DFT results

Formula  Symmetry  System  Theory  Remark  Result
Li6SrZn4  P-6m2  on the lattice of SrMg6Zn4  r2SCAN  -  density of states within about 0.4 eV of the Fermi energy 0.459 states/eV per atom; Voigt–Reuss–Hill shear modulus 7.96 GPa; VRH-averaged elastic modulus E 20.89 GPa; elastic stiffness constant C11 29.75 GPa; elastic stiffness constant C12 8.33 GPa; elastic stiffness constant C13 17.27 GPa
CdHgSTe  R3m  -1% biaxial strain in the (0001) plane  r2SCAN  without LO-TO splitting  maximum zone-center phonon frequency (no LO-TO splitting) 257 cm^-1
Ge3Se2SnTe2  P4mm  +1.6% uniaxial strain along [110], other dimensions held  HSE06  -  calculated band-gap energy 0.6 eV
Ta7Ti  P4/mmm  -  PBEsol  -  density of states within about 0.2 eV of the Fermi energy 1.530 states/eV per atom